{"formula": "surface-hydroxylated α-Al2O3(0001) with bridge-bonded OH at an areal density of 15.3 nm⁻²", "case": "band of the C-C stretch of CH bonded to two C and Hf (mixed with the C-C stretch of CH bonded to two C; bend of CH bonded to two C and Hf; the 3rd highest in wavenumber of 4 such; one mode per cell) at the reacting site after the step O-H* + Hf(MeCp)2Me(OMe) → O-Hf(MeCp)2(OMe)* + CH4, 1.4 nm² supercell", "xc": "r2SCAN+rVV10", "remark": "not checked against measurements; the product may have lower forms", "infrared intensity I⊥ (per cell, field perpendicular to the surface plane) [km/mol]": 0.8}
{"formula": "otherwise H-passivated Si(001)-(2×1) surface", "case": "band of the Si-H stretch of SiH2 bonded to two Si (the higher in wavenumber of 2 such; one mode per cell) at the reacting site before the step Cl* + H* → HCl(g) (with one atom from each of two neighbouring top atoms that aren't dimerised (SiH-Cl and SiH-H); each site atom also has an outer H), 2.4 nm² supercell", "xc": "DFT (PBEsol)", "remark": "not checked against measurements; rough, from few k-points", "in-plane IR intensity per cell (x + y) [km/mol]": 4.3}
{"formula": "OH-terminated α-cristobalite SiO2(101) with 4.9 single Si-OH groups per nm²", "case": "band of the antisymmetric C-H stretch of CH3 bonded to N (the lower in wavenumber of 2 such; 5 modes per cell) at the reacting site after the step O-H* + HfCp(NMe2)3 → O-Hf(C5H5)(NMe2)2* + HNMe2, 1.6 nm² supercell", "xc": "rev-vdW-DF2", "remark": "not checked against measurements; the product may have lower forms", "infrared intensity I⊥ (per cell, field perpendicular to the surface plane) [km/mol]": 42}
{"formula": "β-Si3N4(0001) with 6.0 NH2 and 6.0 NH per nm²", "case": "band of the Mo-C stretch of C bonded to Mo and O (the lower in wavenumber of 2 such; one mode per cell) at the reacting site after the step Mo(CO)6 → Mo(CO)5* + CO, 1.5 nm² cell", "xc": "rev-vdW-DF2", "remark": "not checked against measurements; the product may have lower forms", "infrared intensity I⊥ (per cell, field perpendicular to the surface plane) [km/mol]": 2.1}
{"formula": "clean AlAs(110)", "case": "band of the rock of CH3 bonded to C (the highest in wavenumber of 3 such; one mode per cell) at the reacting site after the step AsH2C(CH3)3(g) → AsHC(CH3)3* + H* (at two bonded surface atoms (bare Al and bare As)), 1.4 nm² cell", "xc": "rev-vdW-DF2", "remark": "not checked against measurements; the product may have lower forms", "infrared intensity I⊥ (per cell, field perpendicular to the surface plane) [km/mol]": 15}
{"formula": "clean Si0.25Ge0.75(001)-2×1", "case": "band of the antisymmetric deformation of SiH3 bonded to Si (mixed with the scissor of SiH2 bonded to two Si; 3 modes per cell) at the reacting site after the step Si2H6(g) → Si2H5* + H* (at the two atoms of one dimer (bare Si and bare Si)), 2.5 nm² supercell", "xc": "rev-vdW-DF2", "remark": "not checked against measurements; the product may have lower forms", "infrared intensity I⊥ (per cell, field perpendicular to the surface plane) [km/mol]": 59}
{"formula": "NH2/H-terminated AlN(10-10) (one NH2 on each surface Al, one H on each surface N)", "case": "band of the N-C stretch of CH3 bonded to N (the 3rd highest in wavenumber of 3 such; 2 modes per cell) at the reacting site after the step N-H* + Hf(NEtMe)4 → N-Hf(NEtMe)3* + HNEtMe, 0.9 nm² supercell", "xc": "DFT (PBEsol)", "remark": "not checked against measurements; the product may have lower forms; rough, from few k-points", "in-plane IR intensity per cell (x + y) [km/mol]": 240}
{"formula": "H-terminated Si0.5Ge0.5(100)-(2×1) (one H per dimer atom)", "case": "band of the Mo-Cl stretch of Cl bonded to Mo (mixed with the skeletal bend at Mo bonded to Cl, two O and Si; one mode per cell) at the reacting site after the step Si-H* + MoO2Cl2 → Si-MoO2Cl* + HCl, 1.2 nm² supercell", "xc": "r2SCAN+rVV10", "remark": "not checked against measurements; this method's intensities are noisy on Si and Ge, and weak ones by twofold or more; one random arrangement of the alloy; the product may have lower forms", "infrared intensity I⊥ (per cell, field perpendicular to the surface plane) [km/mol]": 7.2}
{"formula": "hydroxylated (111) surface of bixbyite In2O3 with a bridging OH density of 3.4 nm⁻²", "case": "band of the skeletal bend at Mo bonded to Cl and three O (mixed with the skeletal bend at In bonded to six O; 3 modes per cell) at the reacting site after the step O-H* + MoO2Cl2 → O-MoO2Cl* + HCl, 1.8 nm² supercell", "xc": "rev-vdW-DF2", "remark": "not checked against measurements; the product may have lower forms", "infrared intensity I⊥ (per cell, field perpendicular to the surface plane) [km/mol]": 6.2}
{"formula": "Ge(100)-(2×1):H with one H bonded to each Ge of every dimer", "case": "band of the bend of GeH bonded to three Ge (8 modes per cell) at the reacting site after the step Ge-H* + Hf(NEtMe)4 → Ge-Hf(NEtMe)3* + HNEtMe, 1.3 nm² supercell", "xc": "r2SCAN+rVV10", "remark": "not checked against measurements; this method's intensities are noisy on Si and Ge, and weak ones by twofold or more; the product may have lower forms", "infrared intensity I⊥ (per cell, field perpendicular to the surface plane) [km/mol]": 1.3}
{"formula": "hydroxylated monoclinic HfO2(-111), with 2.3 terminal OH and 2.3 bridging OH per nm²", "case": "band of the rock of CH3 bonded to Si (mixed with the antisymmetric Si-C stretch of CH3 bonded to Si; the 3rd highest in wavenumber of 3 such; 3 modes per cell) at the reacting site after the step O-H* + SiMe3Cl → O-SiMe3* + HCl, 1.3 nm² cell", "xc": "DFT (PBEsol)", "remark": "not checked against measurements; the product may have lower forms; rough, from few k-points", "in-plane IR intensity per cell (x + y) [km/mol]": 4.6}
{"formula": "hydroxylated wurtzite ZnO(0001) (5.6 bridging OH/nm²)", "case": "band of the umbrella of CH3 bonded to Si (3 modes per cell) at the reacting site after the step O-H* + SiMe3(NMe2) → O-SiMe3* + HNMe2, 1.1 nm² supercell", "xc": "DFT (PBEsol)", "remark": "not checked against measurements; the slab has an unscreened polarization field; the product may have lower forms; rough, from few k-points", "in-plane IR intensity per cell (x + y) [km/mol]": 120}